First-principles data

When one Cu atom adsorbed on clean p(2×2)-reconstructed Si(100) with asymmetric dimers (before reaction with the surface) is calculated with r2SCAN+rVV10 (remark: this method missed its lab check), the adatom binding energy E_b, free-atom reference (positive = bound) is 3.43 eV. When an individual silver atom adsorbed on TiN(111) with a full oxygen adlayer continuing the nitrogen sublattice (before reaction with the surface) is calculated with DFT (PBEsol) (remark: the same calculation in r2SCAN+rVV10 missed its lab check; an idealized termination), the adatom binding energy E_b, free-atom reference (positive = bound) is 1.10 eV.